Simulation summary

amorphous InGaZnO4 (cooled at 270 K/ps), O atom (neighbours Ga at 1.86 Å (which has 4 O), In at 2.08 Å (5 O), Zn at 2.24 Å (6 O), In at 2.30 Å (4 O); 3.53 Å from the defect) at an O vacancy holding one H (charge -1; as H on metal; the missing O was bonded to 2 In, 1 Ga and 1 Zn; nearest metals In at 1.9 Å, Ga at 1.9 Å, Zn at 2.0 Å, In at 2.7 Å and Ga at 3.6 Å) by r2SCAN (remark: not checked against measurements; a learned potential made the glass; it may ionize in a larger cell; metals trap two of the electrons, and in HSE06 such forms are almost never as stable as charge +1; without the cell's charged background, about 0.2 eV higher per unit of positive charge; with the core hole its sign may differ) => initial-state O 1s binding energy relative to the average for oxygen in the defect-free film 0.20 eV, O 1s binding energy shift without final-state effects, relative to the same atom in the absence of the defect -0.44 eV